formula & symmetry & system & theory & remark & result \\
\hline
nickeline (nickel monoarsenide) & - & - & AM05 & - & density of states within about 0.2 eV of the Fermi energy 0.561 states/eV per atom; average Fermi velocity 5.442 10⁵ m/s \\
K2TiMoO6 & P4/mmm & at 20 GPa & SCAN & - & density of states within about 0.2 eV of the Fermi energy 0.087 states/eV per atom \\
Co-Al-Bi compound Co₂AlBi & P2₁ & uniaxial [010] strain of +0.5% & GGA-PBE & doubtful & density of states within about 0.2 eV of the Fermi energy 0.597 states/eV per atom \\
ruthenium hydride (RuH$_3$) & R-3c & - & LDA & - & density of states within about 0.2 eV of the Fermi energy 0.538 states/eV per atom; maximum site-projected spin moment 0.000 μ_B \\
Zr3N2 & R3m & - & GGA-PBE & - & density of states within about 0.2 eV of the Fermi energy 0.746 states/eV per atom \\
strontium palladium arsenide (SrPd$_2$As$_2$) & P4/nmm & - & GGA-PBE & - & density of states within about 0.2 eV of the Fermi energy 0.493 states/eV per atom \\
CuAg$_2$Sn intermetallic & Fm-3m & in the LiAg$_2$Sn lattice & revTPSS & - & density of states within about 0.2 eV of the Fermi energy 0.220 states/eV per atom; average Fermi velocity 11.84 10⁵ m/s \\
CuVOTe & P4/nmm & (001) in-plane biaxial strain of +1% & GGA-PBEsol & - & density of states within about 0.2 eV of the Fermi energy 0.565 states/eV per atom; near-E$_F$ spin polarization 75.15 %; maximum site-projected spin moment 2.022 μ_B; elastic strain energy 1.755 meV per atom; mean in-plane stress σ$_∥$ (positive = tensile) 1.810 GPa \\
YPbPS & P4/mmm & - & GGA-PBE & doubtful & density of states within about 0.2 eV of the Fermi energy 0.054 states/eV per atom \\
Si2CGe & R3m & +1% uniaxial strain along [0001] & GGA-PBEsol & - & density of states within about 0.2 eV of the Fermi energy 0.232 states/eV per atom \\
ordered W$_{0.5}$Mo$_{0.5}$Te$_2$ & - & atomically thin sheet & r²SCAN & - & density of states within about 0.2 eV of the Fermi energy 0.122 states/eV per atom \\
GaB$_3$N$_2$Sb$_2$ & R3m & - & vdW-DF-C09 & - & density of states within about 0.2 eV of the Fermi energy 0.121 states/eV per atom \\